Simulation summary

formula, space group, case, functional, remark, result
diffusion of the Ti vacancy along the coincidence interface of C54 TiSi2(001) with N-terminated wurtzite AlN(000-1), -, "matched at 4:9 surface cells, rotated by 0.1°, AlN strained by 2.5% and 1.9%, with a the shortest axis and c the longest", r²SCAN, this method missed its lab check; an idealized interface, energy change on moving the defect from bulk TiSi2 to the boundary (negative if energetically favourable) -2.05 eV
complex of a regular Ge–Ge bond and added H close to the Ge(001)–GeO2 interface (structural model 2), -, "Ge side of interface 1, d = 0.0 Å", HISS, one site in one model; one charge is only metastable; the passivant doesn't stay bonded at the defect; the same calculation in HSE06 missed its lab check, +1/0 CTL with respect to the VBM of Ge 1.92 eV; +1/-1 CTL with respect to the VBM of Ge 1.14 eV
O vacancy near the interface of amorphous SiO2 on monolayer MoS2, -, "4.5 Å into the amorphous SiO2 from interface 1, total charge +1, reaction: Si-H-Si → Si-Si + H on a nearby anion", HISS, one path at one site in one model; not checked against measurements, barrier for the forward reaction 2.26 eV
"silicon (100) surface (2×1) whose dimers each carry one hydrogen atom and one OH group, with all the groups on the same side of the row", -, "I atom (bonded to Ti; one of 4 alike) of intact adsorbed TiI4, surface coverage 0.85 nm⁻²", PBEsol ΔSCF on r2SCAN+rVV10 geometries, "not checked against measurements; the surface is metastable, as it has a lower form; less sure, as electrons probably drifted into a level that the hole pulls down", core-level I 3d5/2 binding-energy shift (relative to I bonded to Ti in gaseous titanium tetraiodide) -2.05 eV
addition channel of the gas-phase MoOCl3 + HI reaction leading to Mo(OH)Cl3I, -, -, PBE0-D3(BJ)//ωB97X-D3(BJ), not checked against measurements, activation enthalpy ΔH‡ at 298 K for the doublet pathway from isolated reactants 34.3 kJ/mol
Aurivillius-phase SrBi2Ta2O9, Cmc21, "Se on O's site, on the 8b site with 1 Ta neighbours at a mean 1.89 Å", r2SCAN with HSE06 band edges, an unsure finite-size correction; the host's gap is unsure, trap level E_t − E_v (6+/0) 2.05 eV; trap depth E_c − E_t (6+/0) 1.72 eV
rutile GeO2, P42/mnm, "vacancy of Ge, net spin 2 μB at charge 0 and 1 μB at charge -1", DD-r2SCAN, the same atoms are lower as another defect, trap level E_t − E_v (0/1−) 2.30 eV; trap depth E_c − E_t (0/1−) 2.70 eV
GaP, -, "Au-for-Ga substitution (Au_Ga), charge +1, spin 3/2, about Td symmetry, nucleus: Ga with 4 P at 2.35 to 2.37 Å, 3.85 Å from the atom with the most spin, mean of 12 alike", DD-PBE0 on HSE06 geometries, the ground state is unsure; the isotropic part lacks core polarization, "⁶⁹Ga isotropic hyperfine coupling -5.81 MHz; b(⁶⁹Ga) (axial hf term, A∥ = a + 2b) 1.76 MHz"
TaAs, I4_1md, "substrate-free layer, 2.34 nm thick, parallel to the (001) plane, 16-atomic-layer slab, asymmetrically terminated, topmost layer Ta", PBEsol on rescaled r2SCAN geometries, a lower magnetic state may have been missed; the relaxation wasn't fully converged, largest local magnetic moment on any atom 0.50 μ_B; algebraically smallest magnetic moment on any atom (largest moment defined as positive) 0.00 μ_B; Σμ_i over all atoms in the 16-atom cell 0.52 μ_B
In-Ga-O in the amorphous phase (In:Ga at. ratio 1:2), -, "O atom (bonded to 2 In and 1 Ga; 2.86 Å from the defect) at interstitial H (charge -1; as H on metal; nearest metals Ga at 1.7 Å, In at 1.9 Å, In at 2.4 Å, Ga at 2.9 Å and Ga at 3.4 Å)", r²SCAN, such values missed their lab check; a learned potential made the glass; usually not the lowest form at this charge, C_Q (e²qQ/h) of ¹⁷O 4.96 MHz; quadrupolar asymmetry parameter η_Q 0.35
near-interface H interstitial in HfO2/Ge(001), -, "1.2 Å into the Ge from interface 2, the lower (001) face of Ge against HfO2, bonded to 1 O at charge +1, bonded to 1 O at charge -1", HSE, "one site in one model; includes a wider rearrangement of the stack; the H stays a proton, with its electrons on the stack's own atoms; its depth differs with its charge; this method missed its lab check; includes rebonding", mass-weighted displacement ΔQ between charge states +1 and -1 26.0 amu^½ Å
tetragonal SrTiO3, I4/mcm, "Al on Ti's site next to interstitial H, charge 0, atom: Al with 6 O at 1.86 to 1.95 Å, part of the defect", r2SCAN ΔSCF, "such values missed their lab check, which had only other elements", Al 2p BE shift referenced to the aluminum-on-titanium defect with charge -1 0.08 eV; initial-state Al 2p binding-energy shift with respect to the Al_Ti defect with charge -1 0.05 eV; core-hole screening contribution to the Al 2p binding-energy shift with respect to substitutional Al_Ti with charge -1 0.03 eV
ZrCl4 adsorbate on a bare m-WO3(001) slab, -, molecularly adsorbed at 0.92 per nm², RPBE-D3//r2SCAN+rVV10, not checked against measurements, binding energy to the surface (negative if bound) -0.56 eV
excess Ni atom in non-crystalline Al2SiO5, -, "for q = 0, averaged over cells with only the lowest-energy site of each counted", HSE06 on r2SCAN geometries, not checked against measurements; a learned potential made the glass, solution energy relative to a free Ni atom -1.36 eV
isolated Sb adatom on Ni(111), -, -, transition-state theory on r2SCAN+rVV10 with RPBE's prefactor, "this method missed its lab check on barriers; only a scale, as the barrier is under 3 kT", single-path hopping rate in the most favorable direction at 100 °C 9.5e+10 s⁻¹; single-path hopping rate in the most favorable direction at 250 °C 2.1e+11 s⁻¹; single-path hopping rate in the most favorable direction at 400 °C 3.3e+11 s⁻¹
Ga-Zn-O in the amorphous phase (Ga:Zn at. ratio 5:1), -, "O atom (of a hydroxyl; neighbours Ga at 1.88 Å (which has 4 O), Ga at 1.91 Å (5 O); H at 0.997 Å; 1.0 Å from the defect) at interstitial H (charge +1; as a hydroxyl; nearest metals Ga at 2.5 Å, Ga at 2.6 Å, Ga at 2.6 Å, Ga at 2.7 Å and Ga at 3.3 Å), spectrum broadened by 1 eV, photon energies calibrated using the experimental ZnO peak", r2SCAN with half a core hole, such values missed their lab check; a learned potential made the glass; includes a lasting rearrangement of the glass, X-ray absorption onset E_onset at the O K edge (0.25 Mb criterion) 533.80 eV; spectral centroid E_c of the oxygen K-edge absorption in the range 528 to 548 eV 540.73 eV; location of the 1st of 3 maxima in the O K-edge absorption cross-section 535.6 eV; O K-edge NEXAFS peak energy (2nd peak out of 3) 538.2 eV; hν at O K-edge XAS peak 3 of 3 542.0 eV
"F-covered 4H-SiC(11-20) (bare starting surface, 7.5 F nm⁻²)", -, "removal of one surface atom as SiF4(g), cell area 1.07 nm²", RPBE//r2SCAN+rVV10, not checked against measurements; an upper bound, "ΔE_removal at the most favorable site found, with any ligands drawn from the surface 1.77 eV"
α-cristobalite SiO2(101) surface with 4.9 single silanol groups per nm², -, "band of the O-H stretch of hydrogen-bonded OH bonded to La and Si (one mode per cell) at the reacting site after the step La-O-H* + HfCl4 → La-O-HfCl3* + HCl (earlier: LaCp3 binds at O-H and loses Cp as CpH, then H2O replaces the grafted group's Cp with OH, releasing CpH (twice)), simulation cell of 1.6 nm²", r2SCAN+rVV10, such values missed their lab check in r2SCAN+rVV10; the product may have lower forms, "harmonic frequency ω 3111 cm^-1; harmonic freq. (deuterated, H → D) 2277 cm^-1"
amorphous oxide with a metal composition of In:Ga:Zn = 5:1:6, -, "Zn atom (bonded to 3 O; 3.15 Å from the defect) at an O vacancy with one H 2.7 Å away (charge -1; as H on metal; the missing O was bonded to 1 In, 1 Ga and 1 Zn; the metals nearest to the vacant site are Ga at 1.6 Å, Zn at 1.7 Å, In at 2.3 Å, Zn at 3.2 Å and Zn at 3.7 Å)", r²SCAN, "such values missed their lab check; a learned potential made the glass; it may ionize in a larger cell; metals trap two of the electrons, and in HSE06 such forms are almost never as stable as charge +1", ⁶⁷Zn NQCC (C_Q) 51.2 MHz; quadrupolar asymmetry parameter η_Q 0.33
water-induced Si–Br bond scission in the Si(SiH3)3–Br cluster model of post-halogen-etch Si in aqueous media, -, "associative path, 1 extra explicit water, pure water", LC-ωPBE-D3(BJ)/SMD//B3LYP-D4, "this method missed its lab check; no saddle was found, so a constrained structure stands in for it", "ΔG‡ of the second TS (Si–Br scission with H transfer, 25 °C) measured from the separated reactants 71.3 kJ/mol"
GaN, -, "pair made of a Ca-for-Ga substitution and a Mg-for-Ga substitution (Ca_Ga–Mg_Ga), 0 charge state, S = 1, near-C1 symmetry", PBEsol on HSE06 geometries, -, net unpaired spin on all calcium atoms combined 0.06 electrons; net unpaired spin on all gallium atoms combined 0.00 electrons; net unpaired spin on all magnesium atoms combined 0.00 electrons; net unpaired spin on all nitrogen atoms combined 1.93 electrons
"a-SiOₓ, x = 1.5, with a single Ir interstitial", -, midgap Fermi level, r2SCAN+rVV10 on r2SCAN geometries, not checked against measurements; the glass is a bond-switching model; no lower charge was tried, equilibrium charge state 0.00 e
wurtzite-structured Zn0.67Mg0.33O(0001) thin film with nitrogen-terminated MoN(0001) top and bottom electrodes shorted together, -, "8 cation layers, cation-ordered alloy with the minority species in zigzag chains, NiAs-structured MoN strained into lattice match with the film, sharp-interface monodomain model", RPBE on r2SCAN+rVV10 geometries, "not checked against measurements; an electrode reconstructed; carriers spilled into the film in r2SCAN+rVV10, so barriers and fields reflect a pinned band edge, not the interface", out-of-plane electric field in the film (negative when opposite to the polarization) -2.7 MV/cm
hydroxylated monoclinic ZrO2(-111) with 4.5 bridging OH per nm², -, "ordered monolayer of the silanetriol C4H12O3Si (O-H* + R-Si(OH)3 → O-Si(OH)2R* + H2O, R = butyl), packing density 4.51 molecules/nm², 2 per supercell", BEEF-vdW on rev-vdW-DF2 geometries, this kind of calculation missed its lab check; such changes were mostly too negative; the silanes aren't cross-linked; includes a rearrangement of the surface, "work function shift relative to the uncoated surface, from the vacuum potential step in the absence of band bending 0.00 eV"
α-Al2O3, R-3c, "C on Al's site, net spin 0 μB at charge -1 and 1 μB at charge -2, in a metastable form at charge -1", DD-r2SCAN, it has rearranged away from the named sites; one charge is never the lowest (negative U), trap level E_t − E_v (1−/2−) 6.69 eV; trap depth E_c − E_t (1−/2−) 3.46 eV
amorphous In-Ga-Zn oxide (In:Ga:Zn = 1:2:1), -, "In atom (bonded to 6 O; 2.67 Å from the defect) at interstitial H (charge +1; as a hydroxyl; nearest metals Ga at 2.5 Å, In at 2.7 Å, In at 3.0 Å, Zn at 3.0 Å and Ga at 3.1 Å)", HSE06 on r2SCAN geometries, "such values missed their lab check, which had only other elements; a learned potential made the glass", ¹¹⁵In NMR quadrupolar coupling parameter C_Q 100 MHz
the second transition state in the aqueous cleavage of the Si-H bond of SiH(SiH3)(OH)-H (a cluster model of silicon) by HF, -, "3 further explicit waters, etchant at 1 mol/L, associative path; at this point: Si-H breaks and H transfer", ωB97M-V/SMD//B3LYP-D4, -, Si-H WBO (bond to leaving group) 0.37; IAO atomic charge at the Si centre 1.15 e; partial charge on the leaving hydrogen from intrinsic atomic orbital analysis -0.28 e
vapor-phase ligand metathesis of Ga(C2H5)2F with Zn(C2H5)2 giving Ga(C2H5)3 and Zn(C2H5)F, -, -, collision-limit rate theory on PW6B95-D3(BJ)//ωB97X-D3(BJ), "not checked against measurements; no saddle was found, and the real rate may be far lower", common logarithm of an upper bound on the second-order rate coefficient in cm³ molecule⁻¹ s⁻¹ at 100 °C in the infinite-pressure limit -12.3; common logarithm of an upper bound on the second-order rate coefficient in cm³ molecule⁻¹ s⁻¹ at 200 °C in the infinite-pressure limit -11.8; common logarithm of an upper bound on the second-order rate coefficient in cm³ molecule⁻¹ s⁻¹ at 300 °C in the infinite-pressure limit -11.4; common logarithm of an upper bound on the second-order rate coefficient in cm³ molecule⁻¹ s⁻¹ at 400 °C in the infinite-pressure limit -11.2
V_O+N near the interface of the La-doped HfO2/SiO2 stack on Si(001), -, 0.2 Å into a-HfO2 from interface 2 (first SiO2-HfO2 interface), HSE, one site in one model; shallow levels aren't counted, charge state of lowest formation energy over the whole Si band gap -1 e
In-Ga-O in the amorphous phase (In:Ga at. ratio 1:5), -, "Ga atom (bonded to 5 O; 3.88 Å from the defect) at interstitial H (charge +1; as a hydroxyl; nearest metals Ga at 2.2 Å, Ga at 2.5 Å, In at 2.6 Å, Ga at 2.8 Å and Ga at 3.0 Å)", r²SCAN, such values missed their lab check; a learned potential made the glass, ⁷¹Ga C_Q 24.8 MHz; quadrupolar asymmetry parameter η_Q 0.57
hydroxylated m-HfO2(-111) with 2.3 terminal and 2.3 bridging OH groups per nm², -, "band of the W-O stretch of O bonded to three Hf and W (mixed with the symmetric Hf-O stretch of O bonded to three Hf and W; one mode per cell) at the reacting site after the step O-H* + WF6 → O-WF5* + HF, simulation cell of 1.3 nm²", rev-vdW-DF2, "such values missed their lab check in r2SCAN+rVV10; other bonds also changed, which the equation doesn't show; the product may have lower forms", harmonic frequency ω 593 cm^-1
amorphous Ta2O5, -, "reaction Ta-O + HCl → Ta-Cl + H-O of one molecule with one Ta-O bond, at one 1.92 Å bond picked for a low product, with the attacked Ta bonded to 5 O, and the leaving O to 2 Ta at an angle of 132° to the bond, in the product", r2SCAN+rVV10, a learned potential made the glass; other bonds change too; the molecule splits at another bond first; the attacked bond doesn't fully break, Ta···O separation of the attacked centre and the leaving atom 2.11 Å; internuclear distance r between the attacked tantalum and the chlorine of the attacking molecule 3.05 Å; separation of the migrating hydrogen from the molecule-derived chlorine 2.67 Å; leaving O–transferred H separation 0.99 Å